Simulation summary

Q: What does transition-state theory on optB88-vdW//r2SCAN+rVV10 give for HfCl4 adsorbed on a full inhibitor layer of HCOOH (bound by HCOOH → CHO2* + ½ H2; 7.6 per nm²) on bare Ru(0001) (1.57 nm² cell) (remark: not checked against measurements; with estimated vibrations)?
A: The activation energy of non-dissociative desorption at 250 °C (Arrhenius) is 0.80 eV, the common logarithm of k_des in s⁻¹ for the molecularly adsorbed species leaving intact at 150 °C is 8.1, the common logarithm of k_des in s⁻¹ for the molecularly adsorbed species leaving intact at 250 °C is 9.9 and the common logarithm of k_des in s⁻¹ for the molecularly adsorbed species leaving intact at 350 °C is 11.1.

Q: What does transition-state theory on HSE06-D3(BJ)//r2SCAN+rVV10 give for bis(ethylcyclopentadienyl)ruthenium adsorbed on a full inhibitor layer of methanesulfonic acid (bound by MeSO3H + OH* → CH3SO3* + H2O; 3.4 per nm²), less one molecule per cell, on amorphous SiO2 surface bearing 4.1 OH groups per nm² (simulation cell cross-section 1.45 nm²) (remark: not checked against measurements; one patch of a glass that a learned potential made; the slab has a lower form; with estimated vibrations)?
A: The activation energy of non-dissociative desorption at 250 °C (Arrhenius) is 0.84 eV, the common logarithm of k_des in s⁻¹ for the molecularly adsorbed species leaving intact at 150 °C is 8.2, the common logarithm of k_des in s⁻¹ for the molecularly adsorbed species leaving intact at 250 °C is 10.2 and the common logarithm of k_des in s⁻¹ for the molecularly adsorbed species leaving intact at 350 °C is 11.4.

Q: What does transition-state theory on r2SCAN+rVV10 give for MoO2Cl2 adsorbed on a full inhibitor layer of phenol (bound by phenol → C6H5O* + ½ H2; 2.6 per nm²), less one molecule per cell, on Mo (110), bare (simulation cell cross-section 1.54 nm²) (remark: not checked against measurements; with estimated vibrations)?
A: The activation energy of non-dissociative desorption at 400 °C (Arrhenius) is 5.02 eV, the log10 of the pre-exponential factor for molecular desorption in s⁻¹ at 400 °C is 18.2, the common logarithm of k_des in s⁻¹ for the molecularly adsorbed species leaving intact at 250 °C is -30.2, the common logarithm of k_des in s⁻¹ for the molecularly adsorbed species leaving intact at 400 °C is -19.4 and the common logarithm of k_des in s⁻¹ for the molecularly adsorbed species leaving intact at 550 °C is -12.6.

Q: What does transition-state theory on optB88-vdW//r2SCAN+rVV10 give for (dimethylamino)trimethylsilane adsorbed on amorphous Si3N4 with 4.3 NH2 and 4.3 NH per nm² (1.16 nm² cell) (remark: not checked against measurements; one patch of a glass that a learned potential made; the slab has a lower form)?
A: The activation energy of non-dissociative desorption at 250 °C (Arrhenius) is 0.74 eV, the common logarithm of k_des in s⁻¹ for the molecularly adsorbed species leaving intact at 150 °C is 9.0, the common logarithm of k_des in s⁻¹ for the molecularly adsorbed species leaving intact at 250 °C is 10.7, the common logarithm of k_des in s⁻¹ for the molecularly adsorbed species leaving intact at 350 °C is 11.8 and the common logarithm of k_des in s⁻¹ for the molecularly adsorbed species leaving intact at 450 °C is 12.6.

Task: estimate the transition-state theory on optB88-vdW//r2SCAN+rVV10 result for HfI4 adsorbed on a full inhibitor layer of butylphosphonic acid (bound by BuPO3H2 + OH* → PC4H10O3* + H2O; 3.3 per nm²), less one molecule per cell, on amorphous HfO2 surface bearing 6.7 OH groups per nm² (simulation cell cross-section 1.19 nm²) (remark: not checked against measurements; one patch of a glass that a learned potential made; with estimated vibrations).
Answer: activation energy of non-dissociative desorption at 250 °C (Arrhenius) 1.53 eV, common logarithm of k_des in s⁻¹ for the molecularly adsorbed species leaving intact at 150 °C -0.2, common logarithm of k_des in s⁻¹ for the molecularly adsorbed species leaving intact at 250 °C 3.3 and common logarithm of k_des in s⁻¹ for the molecularly adsorbed species leaving intact at 350 °C 5.7

Q: What does transition-state theory on optB88-vdW//r2SCAN+rVV10 give for bis(tert-butylimido)bis(dimethylamido)molybdenum adsorbed on a full inhibitor layer of aniline (bound by aniline + OH* → C6H6N* + H2O; 4.5 per nm²), less one molecule per cell, on amorphous Al2O3 with 7.2 OH per nm² (1.11 nm² cell) (remark: not checked against measurements; crowded by its periodic images; one patch of a glass that a learned potential made; the slab has a lower form; with estimated vibrations)?
A: The activation energy of non-dissociative desorption at 250 °C (Arrhenius) is 1.03 eV, the common logarithm of k_des in s⁻¹ for the molecularly adsorbed species leaving intact at 150 °C is 7.4, the common logarithm of k_des in s⁻¹ for the molecularly adsorbed species leaving intact at 250 °C is 9.8 and the common logarithm of k_des in s⁻¹ for the molecularly adsorbed species leaving intact at 350 °C is 11.4.

Q: What does transition-state theory on optB88-vdW//r2SCAN+rVV10 give for (cyclopentadienyl)tris(dimethylamido)hafnium adsorbed on a full inhibitor layer of iodoethane (bound by EtI → C2H4* + I* + ½ H2; 2.7 per nm²), less one molecule per cell, on W (110), bare (simulation cell cross-section 1.48 nm²) (remark: not checked against measurements; the inhibitors move aside, over an unknown barrier; the reference layer relaxed to a lower form; with estimated vibrations)?
A: The activation energy of non-dissociative desorption at 250 °C (Arrhenius) is 1.28 eV, the common logarithm of k_des in s⁻¹ for the molecularly adsorbed species leaving intact at 150 °C is 8.8 and the common logarithm of k_des in s⁻¹ for the molecularly adsorbed species leaving intact at 250 °C is 11.7.

Task: estimate the transition-state theory on optB88-vdW//r2SCAN+rVV10 result for tricarbonyl(2,3-dimethylbutadiene)ruthenium adsorbed on a full inhibitor layer of 3-hexyne (bound by hexyne → C6H9* + ½ H2; 2.8 per nm²), less one molecule per cell, on clean (100)-oriented TiN surface (simulation cell cross-section 1.78 nm²) (remark: not checked against measurements; its electronic state is in doubt; the adsorbed precursor has a lower state, perhaps behind a barrier; with estimated vibrations).
Answer: activation energy of non-dissociative desorption at 250 °C (Arrhenius) 1.07 eV, common logarithm of k_des in s⁻¹ for the molecularly adsorbed species leaving intact at 150 °C 7.6, common logarithm of k_des in s⁻¹ for the molecularly adsorbed species leaving intact at 250 °C 10.1 and common logarithm of k_des in s⁻¹ for the molecularly adsorbed species leaving intact at 350 °C 11.7